orthorhombic B2 Fe1 Ni1 (No. 38), (010) surface, 8.6 Å thick film
functional: RPBE
remark: doubtful: it includes the strain energy of another functional's geometry
surface energy σ: 2.8 J m-2

B1 ZnO, (001) surface, 12.8 Å thick film
functional: SevenNet-0 (machine-learned potential)
surface energy σ: 0.6 J m-2

trigonal As3 Ga2 In1 (No. 156), (112̄0) surface, 4.1 Å thick film
functional: PBEsol
surface energy σ: 0.5 J m-2

tetragonal Ag2 Cu1 In1 (No. 119), (100) surface, 4.0 Å thick film
functional: PBEsol
surface energy σ: 1.0 J m-2

rhombohedral B2 N1 P1 (No. 160), (112̄0) surface, 5.8 Å thick film
functional: PBE
remark: doubtful: it includes the strain energy of another functional's geometry
surface energy σ: -0.1 J m-2

orthorhombic BaH₂, (010) surface, 10.3 Å thick film
functional: PET-MAD-S 1.6 (machine-learned potential)
surface energy σ: 0.5 J m-2

CdHgSeTe (R3m), (11-20) surface, 8.9 Å film
functional: PBE
remark: doubtful: it includes the strain energy of another functional's geometry
surface energy σ: 0.1 J m-2

Sc2AlN3 (I4/mmm), (001) surface, 13.0 Å film
functional: LDA
remark: doubtful: it includes the strain energy of another functional's geometry
surface energy σ: 1.3 J m-2

β-Si3N4 (P63/m), (0001) surface, 7.3 Å film
functional: PBEsol
remark: doubtful: it includes the strain energy of another functional's geometry
surface energy σ: 2.9 J m-2
observed: Si3N4 (phase not stated): mean surface energy 1.8 J/m² (clean powder)

monoclinic Cu3 Mn2 (No. 12), (100) surface, 11.0 Å thick film
functional: PBEsol
surface energy σ: 2.1 J m-2

w-BN (P63mc), (11-20) surface, 8.9 Å film
functional: MACE-MPA-0 (machine-learned potential)
surface energy σ: 2.8 J m-2

orthorhombic Nb1 Ni3 (No. 59), (100) surface, 8.5 Å thick film
functional: MACE-MPA-0 (machine-learned potential)
surface energy σ: 2.2 J m-2

InGaN2 (R-3m), (010) surface, 9.5 Å film
functional: r²SCAN
surface energy σ: 1.6 J m-2

tetragonal Mg3 O4 Zn1 (No. 123), (110) surface, 6.3 Å thick film
functional: SevenNet-l3i5 (machine-learned potential)
surface energy σ: 0.8 J m-2

alpha-quartz SiO2 (P3221), (0001) surface, 9.1 Å film
functional: LDA
remark: doubtful: it includes the strain energy of another functional's geometry
surface energy σ: 2.6 J m-2
observed: SiO2 (quartz, P3121): mean surface energy 0.78 J/m² (powder)

Li2ZnGe (F-43m), (110) surface, 8.6 Å film
functional: LDA
surface energy σ: 1.0 J m-2